First-principles data

| crystal | symmetry | functional | result |
|---|---|---|---|
| orthorhombic Ba3Al2Sn3 | Cmcm, no. 63 | DFT (r2SCAN) | electrons per atom (filled shells, Sn 5p) 3.5; band centre from the Fermi level (filled shells, Sn 5p) -2.11 eV |
| celsian (barium aluminosilicate) | - | DFT (r2SCAN) | elastic constant (C44) 37.4 GPa; elastic constant (C55) 44.9 GPa; elastic constant (C66) 25.8 GPa; elastic constant (C15) 18.2 GPa; elastic constant (C25) -15.5 GPa; elastic constant (C35) 2.6 GPa |